Computed values

At the r²SCAN on r²SCAN+rVV10 geometries level, a proton bound to O at the 180° domain wall on (100) in polar orthorhombic (Pca21) HfO2 (with the tetragonal pattern reversed and the polar layers in register, charge +1, defect at (0.25, 0.25, 0.25) of the non-polar parent's cell, 4-fold O site, one defect per 51 Å² of wall, wall moving with oxygen crossing the cation plane) (remark: not checked against measurements) shows an energy barrier for moving the defect-free domain wall over the same wall area of 0.090 eV. At the r²SCAN+rVV10 level, polar orthorhombic Pca2₁ Hf₀.₅Zr₀.₅O₂ with an O vacancy at the 180° domain wall on (010) (unreversed tetragonal mode, in-register polar layers, c-layered cations, q = +2, O site (CN = 4) at nonpolar parent position (0.25, 0.25, 0.25), ADW = 53 Å² per defect, DW motion via intra-tetrahedral O displacement) (remark: not checked against measurements) shows an energy barrier for moving the defect-free domain wall over the same wall area of 0.141 eV.